Simulation summary

La2Rh4ZnGe3 (space group P-4m2) / MACE-MPA-0 (machine-learned potential) (remark: without LO-TO splitting) / maximum zone-center phonon frequency (no LO-TO splitting): 210 cm^-1
ZrVSn (space group P4/nmm) / revTPSS (remark: doubtful: it includes the strain energy of another functional's geometry) / heat of formation: -0.40 eV per atom
Ba2CuO3 (space group Immm) / DFT-r2SCAN / electronic DOS in a window of about ±0.4 eV centered on the Fermi energy: 0.133 states/eV per atom / max. Γ phonon freq. (computed cell): 464.1 cm^-1
antiperovskite Co3InN / rMS-RPBEl / electronic DOS in a window of about ±0.2 eV centered on the Fermi energy: 0.391 states/eV per atom / degree of spin polarisation around EF: -56.33 % / highest spin magnetic moment among all atomic sites: 1.082 μB
FePt4Ni4 (space group I4/mmm) / MACE-MPA-0 (machine-learned potential) / G_VRH: 89.33 GPa / Young's modulus (Voigt–Reuss–Hill average): 236.8 GPa / elastic modulus C11: 346.0 GPa / elastic modulus C12: 141.0 GPa / elastic modulus C13: 187.5 GPa / elastic modulus C33: 310.3 GPa
WAlS4 (space group Cmmm) / DFT-PBEsol / volume per atom: 18.6 Å^3/atom
YCo2SiAs (space group Fmm2) / PET-OMat-S (machine-learned potential) / volume per atom: 15.2 Å^3/atom
YIn2AlN4 (space group Pm), same cell size and shape as YGa2AlN4 / DFT-HSE06 / calculated bandgap energy: 2.36 eV